DFT results

crystal; symmetry; functional; volume [Å³/atom]
Fe2Ge7Sc3; Cmmm, No. 65; r²SCAN; 17.0
HoN6Tm5; C2/m, No. 12; r²SCAN; 13.8